Relaxed structures from a DFT study of interstitial H near the interface of Si2N2O on Si(001)

They can include metastable forms and reference structures, such as a clean host or a free molecule. Learned potentials proposed many of the starting structures, and made any amorphous part.

A periodic cell (H9N50O25Si161, charge +1), relaxed in r2SCAN:
245
Lattice="11.5491 0 0 0 11.5491 0 -0.0578 0.2343 28.0609" pbc="T T T"
O 7.352 7.479 0.104
N 11.311 0.237 0.168
N 3.487 3.34 0.361
Si 9.478 3.92 0.707
Si 6.529 11.486 0.664
Si 1.365 0.341 0.886
Si 5.087 3.707 0.914
Si 5.888 7.632 0.859
Si 1.342 7.776 0.893
Si 9.687 0.104 0.978
Si 10.457 7.816 0.982
Si 2.059 4.034 1.131
Si 1.877 9.811 2.024
Si 5.8 1.813 2.093
Si 9.608 5.878 2.07
Si 5.954 9.647 2.091
Si 9.514 2.071 2.24
Si 5.576 5.715 2.181
Si 9.744 9.681 2.246
Si 1.651 2.097 2.401
Si 1.897 5.995 2.351
Si 3.878 9.746 3.349
Si 7.635 5.822 3.441
Si 3.789 1.921 3.461
Si 7.61 1.995 3.575
Si 11.455 5.785 3.591
Si 7.776 9.621 3.565
Si 0.08 9.751 3.609
Si 11.343 2.049 3.736
Si 3.804 5.954 3.663
Si 3.783 3.903 4.82
Si 3.782 11.583 4.841
Si 7.693 0.044 4.896
Si 7.665 3.937 4.883
Si 7.676 7.709 4.912
Si 11.524 7.771 4.912
Si 3.855 7.905 4.911
Si 11.494 0.08 5.002
Si 11.456 3.954 5.04
Si 5.701 4.006 6.18
Si 5.72 11.554 6.191
Si 1.907 0.068 6.288
Si 1.909 3.909 6.262
Si 9.527 3.953 6.34
Si 1.915 7.792 6.267
Si 5.763 7.808 6.295
Si 9.599 7.755 6.294
Si 9.566 11.587 6.335
Si 5.446 2.016 7.377
Si 1.913 2.002 7.632
Si 9.66 2 7.647
Si 1.933 5.836 7.609
Si 5.723 5.853 7.646
Si 9.591 5.852 7.694
Si 1.891 9.701 7.654
Si 5.75 9.724 7.673
Si 9.58 9.675 7.689
H 6.791 2.058 8.21
Si 0.017 2.006 9.02
Si 3.794 2.03 9.029
Si 0.014 5.809 8.988
Si 3.812 5.831 9.016
Si 7.654 5.845 9.022
Si -0.019 9.693 9.027
Si 3.818 9.714 9.023
Si 7.66 9.717 9.048
Si 7.984 2.011 9.263
Si 0.008 7.727 10.331
Si 3.823 7.761 10.343
Si -0.004 0.091 10.375
Si 3.842 0.116 10.376
Si 0.012 3.914 10.41
Si 3.825 3.929 10.428
Si 7.641 7.768 10.369
Si 7.688 3.972 10.486
Si 7.677 11.609 10.477
Si 9.617 7.733 11.643
Si 1.922 0.17 11.74
Si 5.719 7.73 11.718
Si 1.918 7.765 11.706
Si 5.72 0.138 11.8
Si 9.65 0.101 11.771
Si 1.905 3.908 11.834
Si 5.732 3.885 11.818
Si 9.653 3.915 11.811
Si 9.638 9.645 12.975
Si 1.913 9.746 12.966
Si 5.698 9.678 13.001
Si 5.752 5.826 13.133
Si 1.93 5.883 13.131
Si 9.589 5.884 13.09
Si 9.667 1.989 13.206
Si 1.896 2.005 13.277
Si 5.726 2.018 13.282
Si 7.672 9.547 14.22
Si 0.013 9.831 14.299
Si 11.507 6.005 14.412
Si 3.777 9.705 14.353
Si 7.741 1.946 14.549
Si 3.857 5.809 14.526
Si 7.683 5.783 14.488
Si -0.022 2.048 14.713
Si 3.791 1.995 14.728
Si 7.663 11.373 15.606
Si 3.783 7.812 15.733
Si 7.602 7.757 15.749
Si -0.011 8.007 15.688
Si 7.826 3.896 15.923
Si 0.006 4.2 15.865
Si 3.801 11.449 15.923
Si 11.442 11.501 15.956
Si 3.81 4.013 16.102
Si 9.562 8.229 16.92
Si 5.849 10.7 16.908
Si 1.863 7.876 17.098
Si 5.654 8.186 17.077
Si 5.898 3.679 17.24
Si 9.369 11.127 17.18
Si 9.742 4.425 17.338
Si 1.802 4.656 17.342
Si 1.83 11.114 17.269
O 9.288 1.019 18.005
N 1.692 6.314 18.039
N 1.912 9.456 17.988
N 9.104 9.597 18.06
N 6.086 2.204 18.269
H 10.088 3.352 18.293
O 5.317 7.276 18.44
O 1.492 3.515 18.498
Si 9.77 6.588 18.476
N 1.931 0.671 18.608
N 6.309 4.704 18.632
Si 6.156 0.507 18.735
N 8.257 7.161 19.093
Si 1.727 2.214 19.427
Si 5.501 5.986 19.434
Si 8.852 1.469 19.491
Si 6.645 3.274 19.515
Si 8.297 8.855 19.486
N 4.857 11.22 19.606
Si 3.317 0.352 19.717
Si 1.114 6.565 19.694
N 11.019 7.054 19.652
Si 1.653 9.465 19.693
N 7.5 0.487 19.878
H 7.909 6.68 19.918
O 6.813 9.394 19.929
N 3.374 2.061 19.967
N 8.245 3.028 19.972
N 4.106 5.144 20.003
O 0.073 9.665 20.025
N 2.103 7.921 20.346
O 10.126 1.174 20.447
N 2.516 10.639 20.61
Si 4.118 3.42 20.67
Si 10.844 8.414 20.727
N 1.336 5.318 20.787
O 6.272 6.481 20.838
Si 5.51 10.016 20.752
N 0.808 2.493 20.942
O 5.711 3.129 20.852
N 9.223 8.793 20.95
Si 2.995 5.479 21.25
N 4.724 8.595 21.435
Si 7.492 0.344 21.595
Si 10.846 2.073 21.596
Si 8.434 3.277 21.69
O 10.047 3.503 21.79
Si 1.337 3.907 21.789
Si 3.073 8.137 21.815
N 3.054 3.883 21.882
N 6.024 11.142 21.99
H 7.694 4.45 22.131
Si 5.905 7.459 22.113
O -0.023 8.212 22.19
Si 2.416 10.787 22.284
N 8.712 10.986 22.339
N 8.036 1.78 22.491
N 3.045 6.588 22.524
Si 8.678 9.302 22.488
O 3.606 0.196 22.714
N 7.159 8.492 22.751
O 1.066 11.425 22.848
N 2.594 9.27 22.994
Si 5.126 0.331 23.218
N 10.748 1.43 23.219
Si 9.133 0.724 23.411
N 5.167 2.042 23.389
H 6.045 2.542 23.422
N 0.799 4.265 23.438
N 5.372 6.394 23.469
H 6.762 8.853 23.62
Si 11.093 8.085 23.749
Si 0.806 1.089 23.894
O 7.936 6.072 23.865
N 10.525 6.507 23.932
N 9.726 9.132 23.921
N 2.194 2.127 23.963
Si 3.767 5.98 23.996
Si 3.868 2.613 24.301
N 3.487 4.32 24.447
Si 11.307 5.108 24.418
Si 6.516 5.971 24.613
Si 2.191 9.372 24.648
Si 1.882 3.681 24.668
Si 9.201 5.953 24.819
N 0.872 8.23 24.849
N 5.39 11.356 24.815
N 8.51 11.572 24.905
N 9.861 4.36 25.011
H 1.784 10.71 24.957
H 5.198 10.41 25.118
O 6.538 4.467 25.22
Si 9.194 10.04 25.283
N 3.199 6.79 25.414
O 0.556 0.722 25.458
O 3.451 9.305 25.745
O 6.423 7.108 25.786
N 0.654 5.545 25.873
Si 1.501 6.992 25.872
N 4.115 2.081 25.973
Si 5.4 0.972 26.069
N 6.845 1.955 26.148
O 8.063 9.198 26.112
O 8.912 6.693 26.24
N 9.777 1.746 26.326
N 1.618 3.248 26.337
O 10.399 10.496 26.29
Si 8.242 0.985 26.363
Si 9.746 3.441 26.438
Si 10.962 0.484 26.541
Si 6.858 3.625 26.593
Si 7.692 7.708 26.602
Si 3.542 7.95 26.651
Si 2.927 2.44 27.142
Si 0.78 4.431 27.25
N 8.353 3.89 27.36
N 1.978 7.679 27.391
O 5.43 11.653 27.459
O 5.768 4.244 27.576
H 9.992 8.2 27.635
N 10.772 3.991 27.693
O 4.703 8.027 27.74
O 2.395 1.02 27.792
N 8.128 0.289 28.003

A periodic cell (H9N50O25Si161, charge +1), relaxed in r2SCAN:
245
Lattice="11.5491 0 0 0 11.5491 0 -0.0578 0.2343 28.0609" pbc="T T T"
O 7.368 7.47 0.102
N 11.331 0.235 0.163
N 3.507 3.334 0.355
Si 9.496 3.914 0.703
Si 6.546 11.483 0.66
Si 1.385 0.337 0.883
Si 5.107 3.7 0.91
Si 5.903 7.628 0.856
Si 1.373 7.77 0.898
Si 9.706 0.104 0.971
Si 10.486 7.811 0.979
Si 2.08 4.027 1.128
Si 1.904 9.812 2.025
Si 5.822 1.81 2.092
Si 9.629 5.873 2.063
Si 5.972 9.645 2.085
Si 9.53 2.068 2.235
Si 5.594 5.709 2.176
Si 9.764 9.681 2.232
Si 1.676 2.091 2.4
Si 1.927 5.984 2.355
Si 7.653 5.816 3.432
Si 3.906 9.765 3.358
Si 3.813 1.917 3.466
Si 7.631 1.992 3.575
Si 11.477 5.779 3.583
Si 7.798 9.628 3.55
Si 0.096 9.759 3.596
Si 11.362 2.046 3.726
Si 3.834 5.933 3.675
Si 3.84 3.882 4.845
Si 3.836 0.05 4.87
Si 7.684 3.939 4.881
Si 7.704 7.714 4.887
Si 11.524 7.777 4.89
Si 3.873 7.905 4.891
Si 7.709 11.587 4.895
Si 11.513 0.082 4.997
Si 11.475 3.95 5.033
Si 5.767 0.071 6.237
Si 1.936 3.889 6.243
Si 5.748 3.933 6.223
Si 1.919 7.822 6.231
Si 1.93 0.081 6.275
Si 9.547 3.933 6.33
Si 5.788 7.839 6.26
Si 9.61 7.751 6.292
Si 9.584 11.595 6.323
Si 1.881 5.845 7.544
Si 1.909 2.003 7.639
Si 5.788 2.016 7.597
Si 5.807 5.861 7.572
Si 1.896 9.715 7.644
Si 9.587 1.991 7.656
Si 9.593 5.835 7.682
Si 5.778 9.742 7.654
Si 9.583 9.678 7.676
Si 3.83 6.143 8.768
Si 3.854 1.987 8.951
Si 7.671 1.997 9.013
Si 11.529 1.99 8.995
Si 0.01 5.802 8.991
Si 7.665 5.837 9.038
Si -0.016 9.693 9.014
Si 3.836 9.766 8.996
Si 7.668 9.724 9.05
H 3.803 5.012 9.905
Si 0.006 7.726 10.318
Si 3.833 7.848 10.347
Si -0.014 0.087 10.366
Si 3.843 0.134 10.386
Si 7.67 0.114 10.412
Si -0.002 3.885 10.393
Si 7.676 3.89 10.408
Si 7.657 7.77 10.356
Si 3.824 3.595 10.641
Si 9.622 7.723 11.64
Si 1.91 0.148 11.733
Si 9.622 0.098 11.734
Si 1.913 7.746 11.692
Si 5.739 7.713 11.706
Si 5.744 0.114 11.783
Si 9.621 3.886 11.771
Si 5.803 3.839 11.862
Si 1.84 3.852 11.888
Si 9.633 9.648 12.952
Si 1.912 9.725 12.963
Si 5.703 9.66 12.994
Si 5.749 5.809 13.13
Si 1.939 5.863 13.127
Si 9.584 5.854 13.06
Si 9.666 1.97 13.187
Si 1.878 1.947 13.312
Si 5.746 1.964 13.306
Si 7.678 9.527 14.211
Si 3.781 9.686 14.345
Si 0.004 9.815 14.287
Si 11.501 5.983 14.393
Si 3.86 5.789 14.527
Si 7.69 5.766 14.476
Si 7.761 1.917 14.56
Si 3.796 1.969 14.735
Si 11.507 2.02 14.725
Si 7.674 11.343 15.608
Si 7.608 7.737 15.742
Si 3.786 7.795 15.729
Si -0.012 7.986 15.674
Si 7.833 3.88 15.916
Si 0.009 4.183 15.857
Si 3.807 11.424 15.923
Si 11.441 11.474 15.957
Si 3.814 3.992 16.102
Si 9.567 8.204 16.918
Si 5.857 10.678 16.907
Si 1.862 7.858 17.09
Si 5.66 8.167 17.072
Si 5.907 3.662 17.236
Si 9.377 11.099 17.183
Si 9.748 4.409 17.334
Si 1.805 4.639 17.337
Si 1.834 11.095 17.265
O 9.297 0.995 18.001
N 1.695 6.298 18.032
N 1.913 9.436 17.981
N 9.113 9.57 18.06
N 6.097 2.187 18.263
H 10.096 3.327 18.278
O 5.326 7.258 18.434
O 1.495 3.497 18.491
Si 9.78 6.568 18.478
N 1.939 0.654 18.602
N 6.319 4.687 18.627
Si 6.166 0.49 18.732
N 8.267 7.138 19.096
Si 1.735 2.198 19.422
Si 5.511 5.969 19.43
Si 8.863 1.451 19.487
Si 6.655 3.257 19.509
Si 8.306 8.833 19.488
N 4.867 11.204 19.603
Si 3.326 0.337 19.712
Si 1.124 6.549 19.691
N 11.029 7.037 19.651
Si 1.661 9.447 19.688
N 7.511 0.471 19.874
H 7.92 6.657 19.921
O 6.822 9.377 19.925
N 3.383 2.046 19.957
N 8.256 3.011 19.965
N 4.116 5.128 19.998
O 0.08 9.648 20.02
N 2.113 7.904 20.341
O 10.139 1.159 20.441
N 2.525 10.623 20.602
Si 4.128 3.403 20.664
Si 10.854 8.398 20.726
Si 5.521 10.001 20.749
O 5.721 3.111 20.845
N 1.348 5.302 20.783
O 6.281 6.466 20.834
N 0.82 2.477 20.938
N 9.233 8.775 20.95
Si 3.008 5.463 21.247
N 4.735 8.58 21.43
Si 7.503 0.329 21.592
Si 10.857 2.058 21.591
Si 8.446 3.262 21.684
O 10.058 3.489 21.783
Si 1.349 3.891 21.786
Si 3.084 8.122 21.81
N 3.067 3.867 21.877
N 6.036 11.128 21.986
H 7.705 4.436 22.123
Si 5.916 7.446 22.11
O -0.009 8.201 22.188
Si 2.428 10.773 22.277
N 8.725 10.972 22.336
N 8.048 1.766 22.486
N 3.058 6.574 22.519
Si 8.69 9.288 22.488
N 7.169 8.48 22.747
O 3.619 11.732 22.703
O 1.079 11.414 22.841
N 2.606 9.256 22.988
Si 5.137 0.319 23.212
N 10.761 1.417 23.214
Si 9.146 0.711 23.407
N 5.178 2.031 23.38
H 6.058 2.528 23.417
N 0.812 4.252 23.434
N 5.386 6.383 23.466
H 6.769 8.843 23.615
Si 11.108 8.075 23.748
Si 0.821 1.077 23.888
O 7.951 6.063 23.86
N 10.54 6.497 23.929
N 9.739 9.121 23.92
N 2.208 2.116 23.957
Si 3.78 5.968 23.993
Si 3.882 2.603 24.295
N 3.5 4.309 24.441
Si 11.323 5.099 24.416
Si 6.532 5.963 24.61
Si 2.207 9.362 24.644
Si 1.896 3.669 24.665
Si 9.216 5.944 24.815
N 0.887 8.222 24.848
N 5.402 11.347 24.809
H 1.804 10.702 24.948
N 8.524 11.561 24.901
N 9.876 4.351 25.006
H 5.213 10.401 25.115
O 6.554 4.459 25.215
Si 9.209 10.031 25.283
N 3.215 6.781 25.41
O 0.573 0.71 25.452
O 3.468 9.295 25.738
O 6.439 7.1 25.781
N 0.671 5.536 25.87
Si 1.517 6.984 25.872
N 4.132 2.073 25.966
Si 5.417 0.965 26.063
N 6.862 1.947 26.139
O 8.079 9.189 26.112
O 8.927 6.684 26.236
N 9.795 1.737 26.318
N 1.634 3.238 26.333
O 10.415 10.489 26.287
Si 8.259 0.978 26.358
Si 9.764 3.432 26.434
Si 10.98 0.477 26.536
Si 6.876 3.616 26.588
Si 7.707 7.699 26.6
Si 3.56 7.941 26.647
Si 2.946 2.433 27.137
Si 0.797 4.422 27.248
N 8.37 3.881 27.355
N 1.998 7.671 27.39
O 5.448 11.648 27.454
O 5.787 4.237 27.57
H 10.029 8.185 27.627
N 10.79 3.981 27.688
O 4.723 8.021 27.733
O 2.416 1.013 27.787
N 8.145 0.287 27.998

A periodic cell (H9N50O25Si161, charge +1), relaxed in r2SCAN:
245
Lattice="11.5491 0 0 0 11.5491 0 -0.0578 0.2343 28.0609" pbc="T T T"
O 7.361 7.466 0.099
N 11.325 0.231 0.161
N 3.501 3.332 0.35
Si 9.489 3.911 0.702
Si 6.539 11.48 0.66
Si 1.381 0.333 0.88
Si 5.101 3.699 0.907
Si 5.896 7.625 0.856
Si 1.366 7.767 0.896
Si 9.699 0.099 0.971
Si 10.479 7.808 0.976
Si 2.075 4.024 1.127
Si 1.9 9.81 2.02
Si 5.815 1.809 2.088
Si 9.622 5.871 2.061
Si 5.965 9.642 2.083
Si 9.524 2.064 2.234
Si 5.587 5.707 2.174
Si 9.757 9.675 2.233
Si 1.671 2.088 2.397
Si 1.922 5.981 2.352
Si 7.646 5.816 3.429
Si 3.9 9.76 3.356
Si 3.808 1.919 3.464
Si 7.624 1.991 3.573
Si 11.472 5.778 3.58
Si 7.789 9.621 3.551
Si 0.094 9.755 3.592
Si 11.358 2.045 3.722
Si 3.827 5.931 3.674
Si 3.833 3.882 4.847
Si 3.83 0.048 4.863
Si 7.674 3.94 4.876
Si 7.686 7.708 4.892
Si 11.533 7.776 4.888
Si 3.867 7.903 4.892
Si 7.701 11.584 4.89
Si 11.513 0.08 4.99
Si 11.476 3.949 5.029
Si 5.759 0.063 6.232
Si 1.929 3.898 6.248
Si 5.744 3.943 6.223
Si 1.921 7.802 6.241
Si 1.927 0.077 6.272
Si 9.543 3.938 6.317
Si 5.771 7.815 6.274
Si 9.609 7.762 6.271
Si 9.581 11.599 6.313
Si 1.921 2 7.63
Si 5.764 2.015 7.579
Si 9.588 1.996 7.646
Si 1.923 5.843 7.568
Si 5.736 5.852 7.603
Si 1.899 9.708 7.635
Si 5.764 9.732 7.646
Si 9.604 5.851 7.655
Si 9.582 9.683 7.665
Si -0.015 2 8.981
Si 3.854 2.023 8.964
Si 7.656 1.999 8.983
Si 0.015 5.805 8.965
Si 3.808 5.863 8.954
Si 7.663 5.869 8.977
Si -0.016 9.694 9.002
Si 3.831 9.73 9
Si 7.662 9.732 9.033
Si -0.013 0.093 10.348
Si 3.758 3.94 10.332
Si 7.733 3.921 10.338
Si 0.009 7.725 10.303
Si 3.819 7.771 10.313
Si 7.656 7.777 10.34
Si 3.827 0.139 10.356
Si 7.676 0.125 10.397
Si 0.004 3.898 10.381
Si 5.742 4.203 11.536
Si 9.622 7.731 11.621
Si 9.625 0.099 11.718
Si 1.91 0.158 11.717
Si 1.917 7.762 11.681
Si 5.724 7.753 11.676
Si 5.732 11.629 11.746
Si 1.897 3.904 11.814
Si 9.63 3.9 11.761
H 5.579 3.018 12.602
Si 1.905 9.738 12.948
Si 9.633 9.65 12.939
Si 9.586 5.867 13.048
Si 5.698 9.66 12.996
Si 1.921 5.879 13.105
Si 5.754 5.891 13.133
Si 9.673 1.974 13.162
Si 1.895 1.988 13.252
Si 5.728 1.7 13.491
Si 7.679 9.524 14.199
Si 3.767 9.68 14.338
Si 0.003 9.82 14.277
Si 11.497 5.99 14.387
Si 3.841 5.79 14.505
Si 7.698 5.771 14.465
Si 7.804 1.918 14.585
Si -0.026 2.04 14.691
Si 3.732 1.945 14.785
Si 7.671 11.329 15.61
Si 7.606 7.739 15.739
Si 3.777 7.79 15.726
Si -0.018 7.992 15.665
Si 0.003 4.189 15.846
Si 7.824 3.893 15.919
Si 3.781 11.393 15.941
Si 11.439 11.487 15.938
Si 3.811 4.001 16.099
Si 9.566 8.208 16.915
Si 5.848 10.675 16.91
Si 1.849 7.855 17.087
Si 5.654 8.161 17.067
Si 5.898 3.661 17.237
Si 9.379 11.102 17.184
Si 9.746 4.414 17.328
Si 1.793 4.641 17.334
Si 1.81 11.086 17.273
O 9.29 0.998 17.999
N 1.683 6.296 18.03
N 1.892 9.429 17.983
N 9.111 9.574 18.058
N 6.091 2.186 18.258
H 10.082 3.328 18.271
O 5.32 7.254 18.429
O 1.489 3.493 18.482
Si 9.775 6.571 18.475
N 1.926 0.65 18.602
N 6.313 4.686 18.624
Si 6.159 0.489 18.733
N 8.26 7.141 19.088
Si 1.726 2.197 19.42
Si 5.503 5.967 19.43
Si 8.856 1.451 19.487
Si 6.65 3.256 19.508
Si 8.3 8.834 19.487
N 4.858 11.202 19.6
Si 3.316 0.333 19.711
Si 1.116 6.547 19.692
N 11.021 7.035 19.65
Si 1.65 9.443 19.691
N 7.503 0.47 19.871
H 7.91 6.659 19.911
O 6.815 9.377 19.92
N 3.375 2.044 19.95
N 8.25 3.011 19.963
N 4.109 5.125 19.994
O 0.07 9.647 20.024
N 2.106 7.901 20.341
O 10.133 1.157 20.437
N 2.516 10.619 20.601
Si 4.12 3.399 20.662
Si 10.845 8.395 20.728
Si 5.513 9.999 20.749
O 5.713 3.108 20.84
N 1.341 5.298 20.78
O 6.276 6.465 20.83
N 0.812 2.476 20.934
N 9.224 8.772 20.948
Si 3 5.46 21.244
N 4.728 8.577 21.426
Si 7.497 0.328 21.591
Si 10.85 2.055 21.589
Si 8.439 3.26 21.683
O 10.052 3.486 21.779
Si 1.341 3.888 21.786
Si 3.078 8.119 21.81
N 3.059 3.863 21.873
N 6.029 11.127 21.982
H 7.698 4.434 22.12
Si 5.909 7.442 22.11
O -0.017 8.197 22.188
Si 2.421 10.77 22.276
N 8.719 10.97 22.332
N 8.042 1.763 22.483
N 3.052 6.57 22.516
Si 8.682 9.287 22.488
N 7.161 8.478 22.745
O 3.612 11.732 22.694
O 1.072 11.412 22.838
N 2.6 9.253 22.987
Si 5.129 0.319 23.21
N 10.754 1.414 23.211
Si 9.14 0.708 23.407
N 5.17 2.03 23.374
H 6.051 2.524 23.425
N 0.804 4.25 23.431
N 5.38 6.38 23.462
H 6.766 8.833 23.618
Si 11.1 8.072 23.748
Si 0.814 1.074 23.888
O 7.944 6.06 23.856
N 10.533 6.494 23.926
N 9.732 9.119 23.917
N 2.2 2.114 23.954
Si 3.774 5.965 23.992
Si 3.875 2.6 24.295
N 3.493 4.307 24.437
Si 11.315 5.096 24.414
Si 6.526 5.959 24.607
Si 2.199 9.359 24.643
Si 1.888 3.668 24.664
Si 9.209 5.939 24.813
N 0.88 8.218 24.846
N 5.393 11.346 24.805
H 1.796 10.7 24.944
N 8.516 11.559 24.899
N 9.869 4.347 25.003
H 5.207 10.399 25.111
O 6.548 4.454 25.21
Si 9.201 10.028 25.282
O 0.566 0.706 25.449
N 3.209 6.78 25.406
O 3.46 9.293 25.736
O 6.433 7.097 25.776
N 0.668 5.53 25.864
Si 1.512 6.98 25.87
N 4.125 2.071 25.963
Si 5.41 0.962 26.062
N 6.855 1.945 26.135
O 8.071 9.185 26.107
O 8.919 6.68 26.232
N 9.788 1.734 26.312
N 1.627 3.234 26.331
O 10.408 10.486 26.283
Si 8.252 0.976 26.358
Si 9.757 3.429 26.432
Si 10.973 0.474 26.536
Si 6.869 3.614 26.586
Si 7.7 7.696 26.599
Si 3.554 7.939 26.646
Si 2.94 2.43 27.136
Si 0.791 4.418 27.247
N 8.364 3.878 27.352
N 1.991 7.667 27.387
O 5.442 11.644 27.45
O 5.779 4.236 27.565
H 10.021 8.183 27.625
N 10.782 3.98 27.684
O 4.718 8.019 27.728
O 2.409 1.01 27.782
N 8.139 0.284 27.995

A periodic cell (H9N50O25Si161, charge +1), relaxed in r2SCAN:
245
Lattice="11.5491 0 0 0 11.5491 0 -0.0578 0.2343 28.0609" pbc="T T T"
O 7.366 7.479 0.108
N 11.336 0.235 0.168
N 3.508 3.339 0.362
Si 9.5 3.92 0.708
Si 6.548 11.487 0.665
Si 1.389 0.341 0.887
Si 5.108 3.708 0.915
Si 5.899 7.635 0.859
Si 1.383 7.775 0.902
Si 9.71 0.103 0.977
Si 10.501 7.816 0.973
Si 2.082 4.033 1.134
Si 1.909 9.816 2.034
Si 5.826 1.816 2.094
Si 9.642 5.884 2.059
Si 5.97 9.649 2.091
Si 9.542 2.07 2.238
Si 5.593 5.716 2.181
Si 9.775 9.675 2.235
Si 1.678 2.096 2.404
Si 1.934 5.988 2.362
Si 7.666 5.84 3.415
Si 3.906 9.758 3.374
Si 3.817 1.922 3.467
Si 7.805 9.606 3.545
Si 7.639 1.995 3.572
Si 11.483 5.784 3.59
Si 0.104 9.75 3.609
Si 11.37 2.047 3.737
Si 3.836 5.934 3.689
Si 7.724 3.962 4.847
Si 3.83 0.057 4.871
Si 3.842 3.877 4.857
Si 7.693 7.707 4.909
Si -0.009 7.77 4.912
Si 3.871 7.901 4.915
Si 7.739 11.572 4.871
Si 11.523 0.079 5.003
Si 11.493 3.954 5.039
Si 5.791 4.002 6.177
Si 5.788 11.555 6.196
Si 1.933 0.063 6.296
Si 1.942 3.911 6.272
Si 9.559 3.952 6.33
Si 1.928 7.789 6.268
Si 5.774 7.805 6.295
Si 9.612 7.755 6.294
Si 9.592 11.592 6.329
Si 6.07 2.014 7.386
Si 1.834 2 7.633
Si 9.581 2.002 7.648
Si 1.934 5.837 7.616
Si 5.747 5.848 7.646
Si 9.593 5.849 7.69
Si 1.894 9.696 7.658
Si 5.775 9.72 7.672
Si 9.583 9.678 7.684
H 4.693 2.174 8.162
Si 11.486 2.007 9.021
Si 0.009 5.809 8.989
Si 3.819 5.825 9.008
Si 7.659 5.846 9.031
Si 3.828 9.705 9.011
Si 11.528 9.693 9.027
Si 7.702 2.012 9.055
Si 7.668 9.719 9.058
Si 3.522 2.026 9.235
Si 0.004 7.727 10.331
Si 3.83 7.755 10.342
Si 7.66 0.106 10.42
Si 11.521 0.091 10.374
Si -0.022 3.915 10.412
Si 7.653 3.927 10.426
Si 7.647 7.769 10.37
Si 3.834 11.615 10.424
Si 3.785 3.974 10.494
Si 9.615 7.734 11.648
Si 9.611 0.111 11.746
Si 5.724 7.73 11.719
Si 1.916 7.765 11.701
Si 5.74 0.137 11.802
Si 1.887 0.166 11.757
Si 5.735 3.884 11.819
Si 9.601 3.903 11.783
Si 1.852 3.924 11.866
Si 1.899 9.738 12.976
Si 5.696 9.677 13.002
Si 9.621 9.658 12.961
Si 5.746 5.826 13.134
Si 1.909 5.899 13.148
Si 9.568 5.871 13.075
Si 9.653 1.989 13.193
Si 1.884 2.006 13.288
Si 5.719 2.018 13.283
Si 7.667 9.547 14.222
Si -0.008 9.832 14.296
Si 11.48 6.006 14.413
Si 3.772 9.707 14.352
Si 7.736 1.946 14.548
Si 3.849 5.81 14.527
Si 7.676 5.784 14.489
Si 3.786 1.996 14.73
Si 11.509 2.048 14.712
Si 7.66 11.373 15.607
Si 3.778 7.814 15.733
Si -0.025 8.008 15.687
Si 7.597 7.756 15.751
Si 7.824 3.896 15.921
Si -0.001 4.2 15.864
Si 3.797 11.449 15.924
Si 11.436 11.501 15.955
Si 3.807 4.014 16.104
Si 9.556 8.229 16.924
Si 5.846 10.701 16.91
Si 1.855 7.877 17.094
Si 5.65 8.188 17.078
Si 5.899 3.68 17.241
Si 9.367 11.127 17.181
Si 9.739 4.425 17.34
Si 1.798 4.656 17.34
Si 1.826 11.115 17.268
O 9.29 1.02 18.005
N 1.689 6.315 18.036
N 1.907 9.456 17.985
N 9.103 9.598 18.062
N 6.09 2.205 18.27
H 10.085 3.351 18.293
O 5.318 7.277 18.441
O 1.49 3.515 18.496
Si 9.772 6.588 18.479
N 1.932 0.671 18.607
N 6.314 4.706 18.631
Si 6.16 0.508 18.737
N 8.26 7.161 19.098
Si 1.729 2.215 19.426
Si 5.504 5.987 19.433
Si 8.857 1.471 19.492
Si 6.65 3.276 19.515
Si 8.301 8.855 19.49
N 4.861 11.222 19.609
Si 3.32 0.353 19.715
Si 1.117 6.565 19.694
N 11.023 7.053 19.653
Si 1.656 9.464 19.692
N 7.506 0.488 19.879
H 7.913 6.68 19.924
O 6.817 9.395 19.93
N 3.377 2.062 19.962
N 8.25 3.029 19.974
N 4.109 5.144 20
O 0.076 9.665 20.028
N 2.109 7.92 20.345
O 10.132 1.177 20.447
N 2.521 10.639 20.607
Si 4.122 3.42 20.667
Si 10.849 8.412 20.729
N 1.341 5.319 20.788
O 6.276 6.481 20.838
Si 5.515 10.018 20.753
N 0.814 2.494 20.943
O 5.715 3.13 20.851
N 9.229 8.793 20.952
Si 3.002 5.479 21.249
N 4.731 8.596 21.436
Si 7.5 0.344 21.596
Si 10.852 2.074 21.596
Si 8.44 3.277 21.692
O 10.053 3.504 21.792
Si 1.344 3.908 21.79
Si 3.08 8.137 21.813
N 3.061 3.883 21.881
N 6.033 11.141 21.991
H 7.699 4.449 22.134
Si 5.912 7.46 22.114
O -0.015 8.21 22.192
Si 2.424 10.787 22.282
N 8.721 10.986 22.342
N 8.044 1.779 22.493
N 3.056 6.588 22.523
Si 8.686 9.302 22.492
O 3.616 0.192 22.715
N 7.166 8.492 22.752
O 1.075 11.428 22.845
N 2.598 9.268 22.991
Si 5.135 0.33 23.218
N 10.757 1.431 23.22
Si 9.143 0.724 23.412
N 5.177 2.041 23.385
H 6.056 2.54 23.416
N 0.81 4.265 23.44
N 5.385 6.395 23.47
H 6.768 8.854 23.621
Si 11.105 8.085 23.752
Si 0.818 1.09 23.892
O 7.95 6.075 23.867
N 10.538 6.508 23.937
N 9.737 9.132 23.923
N 2.207 2.128 23.963
Si 3.779 5.979 23.994
Si 3.882 2.614 24.3
N 3.501 4.32 24.445
Si 11.321 5.11 24.423
Si 6.53 5.974 24.614
Si 2.203 9.373 24.646
Si 1.896 3.681 24.668
Si 9.214 5.953 24.822
N 5.404 11.357 24.815
N 0.885 8.231 24.852
N 8.523 11.572 24.908
N 9.875 4.36 25.014
H 1.798 10.711 24.955
H 5.213 10.412 25.12
O 6.555 4.47 25.222
Si 9.208 10.04 25.287
N 3.214 6.791 25.412
O 0.573 0.722 25.456
O 3.467 9.306 25.739
O 6.437 7.111 25.786
N 0.67 5.546 25.877
Si 1.517 6.994 25.875
N 4.134 2.083 25.971
Si 5.418 0.974 26.068
N 6.863 1.957 26.149
O 8.08 9.198 26.119
O 8.924 6.692 26.244
N 9.796 1.745 26.328
N 1.637 3.249 26.338
O 10.415 10.497 26.29
Si 8.26 0.986 26.366
Si 9.765 3.44 26.44
Si 10.981 0.484 26.541
Si 6.878 3.627 26.594
Si 7.705 7.709 26.606
Si 3.562 7.951 26.646
Si 2.947 2.44 27.141
Si 0.8 4.431 27.253
N 8.373 3.889 27.363
N 2.001 7.681 27.393
O 5.45 11.656 27.46
O 5.789 4.248 27.577
H 10.044 8.193 27.622
N 10.793 3.987 27.693
O 4.723 8.033 27.733
O 2.417 1.02 27.791
N 8.147 0.29 28.006
